formula  symmetry  system  method  ⟨ε_⊥⟩ [%]
IrLa₆O₁₂  R3̄  +1.6% uniaxial strain parallel to [0001]  HSE06  -0.450